First-principles data

Ge1 Lu4 O14 Si3 [R3̄m, #166]
functional: LDA
remark: doubtful: it includes the strain energy of another functional's geometry
enthalpy of formation: -3.36 eV atom⁻¹

Cr1 Nb1 Si6 Ta4 [P2/m, #10]
functional: r²SCAN
enthalpy of formation: -0.02 eV atom⁻¹

Al5 Co1 Ti2 [P4/mmm, #123]
functional: LDA
remark: doubtful
enthalpy of formation: -0.45 eV atom⁻¹

C2 Ca1 Mg1 N4 [R3̄m, #166]
functional: PET-OMat-S (machine-learned potential)
enthalpy of formation: -0.81 eV atom⁻¹

Pd6 Sc1 Ta1 [Amm2, #38]
functional: PET-OMat-S (machine-learned potential)
enthalpy of formation: -0.68 eV atom⁻¹

Be1 Cd1 Pb2 S4 [P3m1, #156]
functional: PBEsol
enthalpy of formation: -0.46 eV atom⁻¹

Se2 Si1 Ta1 [P6₃/mmc, #194]
functional: r2SCAN+SOC
enthalpy of formation: -0.30 eV atom⁻¹

F4 Tl2 Zn1 [I4/mmm, #139]
functional: PBEsol
enthalpy of formation: -1.97 eV atom⁻¹

O9 Pb3 Ti2 Zr1 [P4/mmm, #123]
functional: r²SCAN
enthalpy of formation: -2.60 eV atom⁻¹

In1 Ir1 Rh1 Ti1 [I4̄m2, #119]
functional: HSE06
enthalpy of formation: -0.85 eV atom⁻¹

Cs1 La1 S2 [P6₃/mmc, #194]
functional: HSE06
enthalpy of formation: -2.08 eV atom⁻¹

Ag1 F1 O1 [C2/m, #12]
functional: LDA
remark: doubtful: it includes the strain energy of another functional's geometry
enthalpy of formation: -0.70 eV atom⁻¹

In1 Pt2 Ti2 [P4/mbm, #127]
functional: r²SCAN
enthalpy of formation: -0.87 eV atom⁻¹

C2 Co1 Fe1 Ni4 Zn2 [I4/mmm, #139]
functional: rMS-RPBEl
enthalpy of formation: 0.02 eV atom⁻¹

Ge1 Nb2 Pt2 Si1 [Pmc2₁, #26]
functional: PBEsol
enthalpy of formation: -0.74 eV atom⁻¹

Mn2Pt2Ni7 [C2/m]
functional: PET-OMat-S (machine-learned potential)
enthalpy of formation: -0.07 eV atom⁻¹

Pt1 Se10 Sn2 Zr2 [P3m1, #156]
functional: vdW-DF-C09
remark: doubtful: it includes the strain energy of another functional's geometry
enthalpy of formation: -0.78 eV atom⁻¹

B2 Ni1 O6 Si1 [R3̄, #148]
functional: GAM
enthalpy of formation: -1.76 eV atom⁻¹

PtNi3S6 [R32]
functional: r²SCAN
enthalpy of formation: -0.38 eV atom⁻¹

Cu2 Hf1 Zn1 [P4/mmm, #123]
functional: PBEsol
enthalpy of formation: -0.10 eV atom⁻¹

Hg2 Mg3 S4 Se1 [I4̄m2, #119]
functional: PBEsol
enthalpy of formation: -0.91 eV atom⁻¹

Ag1 Cd2 Ga1 Te4 [Pm, #6]
functional: optB88-vdW
remark: doubtful: it includes the strain energy of another functional's geometry
enthalpy of formation: -0.27 eV atom⁻¹

Ge2 Mg1 [R3̄m, #166]
functional: RPA@r2SCAN
remark: doubtful: it includes the strain energy of another functional's geometry
enthalpy of formation: -0.04 eV atom⁻¹

Mo3 S4 Se4 Ti1 [P3m1, #156]
functional: rVV10
enthalpy of formation: -0.85 eV atom⁻¹